First-principles data

When K4HClBr2 in P2/m is calculated with DFT (PBEsol), the bulk modulus is 15 GPa. When CsK3Au2Bi2 in Pm is calculated with DFT (PBEsol), the bulk modulus is 16 GPa. We ran SevenNet-0 (machine-learned potential) on AlBAsSb in R3m (remark: doubtful: it relaxed to a cell whose proportions differ from the given one's by over 8%) and found that its bulk modulus is 70 GPa. We ran DFT (LDA) on NbRhSi in F-43m and found that its bulk modulus is 212 GPa.